DFT results

Within r2SCAN+rVV10, SrAgSb in P63/mmc is found to have a strontium electric field gradient (V_zz) of 0.20 ×10²¹ V/m², a Sr quadrupolar asymmetry parameter η_Q of 0.00, a magnitude of the Sr quadrupole coupling constant of 1.48 MHz, a highest NQR transition frequency for Sr of 0.246 MHz, a silver electric field gradient (V_zz) of 16.1 ×10²¹ V/m² and an Ag quadrupolar asymmetry parameter η_Q of 0.00.
orthorhombic GaInSr₂Se₅ in Cmc2₁, No. 36 was studied in r2SCAN+rVV10, where its formation energy from the elements equals -1.46 eV per atom.
Ba2Pt3IrO12 in C2/m was studied in r2SCAN, where its μ_Ir equals 0.28 μ_B.
Within r2SCAN, orthorhombic AlMo₃B₄ in Pmmm, No. 47 is found to have a N(E_F) of 0.33 per eV per atom.